DFT results

trigonal Cu₂Al₃ in P3̄m1, #164 ((0001)-plane biaxial strain: -0.8%) was studied in PET-OMat-S (machine-learned potential), where its lowest Γ-point phonon frequency excluding acoustic modes (imaginary reported as negative) equals 126.5 1/cm. Within GGA-PBE, monoclinic SnGe₃Si₂N₈ in Pm, #6 is found to have an average volume per atom of 13 Å^3/atom. trigonal In₂Ga₂SSe₃ in P3m1, #156 ((0001)-plane biaxial strain: -1%) was studied in SCAN, where its computed smallest valence-to-conduction band gap at the same k-point equals 1.152 eV. A two-dimensional structure of NbS₂ was studied in r²SCAN, where its near-Fermi-level density of states (DOS, window half-width ≈ 0.2 eV) equals 0.633 states/eV per atom. Within PBE+D3(BJ), monoclinic WMo₃Te₈ in Pm, #6 (uniaxial strain ε = +2% along [010]) is found to have a near-Fermi-level density of states (DOS, window half-width ≈ 0.4 eV) of 0.346 states/eV per atom, an energy relative to the unstrained structure of 3.390 meV per atom and a stress along the uniaxial loading direction (positive for tension) of 1.982 GPa. Within DFT-LDA, trigonal AuBiS₂ in P3m1, #156 is found to have a near-Fermi-level density of states (DOS, window half-width ≈ 0.2 eV) of 0.259 states/eV per atom and an average v_F of 5.027 10⁵ m/s. CuNi3 in Pm-3m (at 2 GPa) was studied in MACE-MPA-0 (machine-learned potential), where its lowest Γ-point phonon frequency excluding acoustic modes (imaginary reported as negative) equals 180.8 1/cm. Experiment gives Fe (Fm-3m) a bulk modulus of 127 GPa (fcc, zero-pressure term of linear pressure fit, synchrotron X-ray diffraction). Within MACE-MPA-0 (machine-learned potential), fcc Fe in Fm3̄m, #225 (remark: not the ground state) is found to have a bulk modulus B of 63 GPa.